Simulation summary

Ga3AlP2Sb2 in R3m; HSE; DOS within ~0.4 eV of EF: 0.025 states/eV per atom
CrPt4Ni3 in C2/m, point defect Au_Ni (next to 4 Ni and 8 Pt), 1 in every 12 substituted; r²SCAN; DOS within ~0.4 eV of EF: 0.887 states/eV per atom; spin polarization around the Fermi energy: -21.95 %; total spin moment per cell: 24.34 μB; largest on-site spin moment: 2.870 μB
SnGe in R3m, neutral Ge vacancy (site 1 of 7), 42-atom cell; r²SCAN; DOS within ~0.4 eV of EF: 0.193 states/eV per atom
B2 TiCo in Pm-3m; GGA-PBEsol; DOS within ~0.4 eV of EF: 1.170 states/eV per atom; spin polarization around the Fermi energy: 9.00 %; largest on-site spin moment: 0.688 μB